Simulation summary

TaSb₃O₇ (space group #4) by r²SCAN => shear modulus 27 GPa, Young's modulus 64 GPa
Cd5Se4S (space group P3m1) by r²SCAN+rVV10 => shear modulus 14 GPa, Young's modulus 39 GPa